## NiVTe₂ (P3̄m1)
r²SCAN results
formation energy from the elements: -0.3 eV atom⁻¹

## trigonal Ti₆O(0001) covered by face-centered cubic Pt(111)
r2SCAN+rVV10 results
ideal work of separation: 6.47 J/m^2
shortest nearest-neighbour distance across the interface: 2.38 Å
interfacial contact potential: 1.15 eV

## IrZn/a-HfO₂ gate stack
r²SCAN results
remark: a learned potential made the glass
Φ_m of the separated electrode: 4.17 eV
unrelaxed W_sep: 1.43 J/m^2

## anti-Ruddlesden-Popper Na₄OI₂(001) on a tetragonal AuI(001) substrate
r2SCAN+rVV10 with HSE06 band edges results
valence band offset of Na₄OI₂ with respect to AuI: -0.211 eV
conduction band offset of Na₄OI₂ with respect to AuI: 1.41 eV

## CuSn₂Sb₃ (Cc)
r2SCAN+rVV10 results
W_adh with MgO(001) (DFT, r²SCAN+rVV10): 0.33 J/m^2

## Hf3Si2 on Ge(111)
r²SCAN results
energy per unit interface area: 0.335 J/m^2

## bilayer with BiOCl on top of WSeS
r2SCAN+rVV10 with HSE06 band edges results
remark: this method failed a lab check: barrier for holes
valence band offset of WSeS with respect to BiOCl: 2.27 eV

## tetragonal ZrSiS(001) covered by orthorhombic VB(111)
r2SCAN+rVV10 results
ideal work of separation: 1.49 J/m^2
shortest nearest-neighbour distance across the interface: 1.90 Å
interfacial contact potential: -0.106 eV

## P63/mmc Sr(0001) on Fm-3m Au(111)
r2SCAN+rVV10 results
ideal work of separation: 2.21 J/m^2
shortest nearest-neighbour distance across the interface: 2.91 Å
interfacial contact potential: -2.44 eV

## F-43m GaP(100) on Pbcn Rh2O3(100)
r2SCAN+rVV10 results
ideal work of separation: 2.55 J/m^2
shortest nearest-neighbour distance across the interface: 2.04 Å
interface dipole: -0.127 eV

## dihafnium silicide (I4/mcm)
r²SCAN results
r²SCAN work of adhesion W_ad with GaN(101̄0): 2.94 J/m^2
interfacial energy γ with the (101̄0) surface of GaN calculated using the r2SCAN functional: 1.32 J/m^2
W_ad/W_coh on GaN(101̄0) (r2SCAN): 0.61

## hexagonal WSe₂(0001) covered by tetragonal VNi₃(112)
r2SCAN+rVV10 results
shortest nearest-neighbour distance across the interface: 2.34 Å
interface dipole: 0.786 eV

## face-centered cubic Au(111) on top of cubic GaSb(111)A
r2SCAN+rVV10 with HSE06 band edges results
remark: this method failed a lab check: a barrier's change between two metals on one substrate
E_c − E_F at the interface: 0.474 eV
E_F − E_v at the interface: 0.140 eV
expt.: Au on GaSb: Schottky barrier for electrons 0.6 eV (300 K, vacuum cleaved, photoresponse), Schottky barrier for holes 0.1 eV

## orthorhombic ThS₂(001) covered by face-centered cubic Au(111)
r2SCAN+rVV10 results
shortest nearest-neighbour distance across the interface: 2.50 Å
interface dipole: 0.835 eV

## cubic GaAs(110) covered by orthorhombic FeP₂(010), lattice match 2
r2SCAN+rVV10 results
ideal work of separation: 1.12 J/m^2
shortest nearest-neighbour distance across the interface: 2.30 Å
interface dipole: 0.250 eV

## cubic InP(110) covered by hexagonal Mg(101̄1), lattice match 3
r2SCAN+rVV10 results
shortest nearest-neighbour distance across the interface: 2.57 Å
interface dipole: -0.670 eV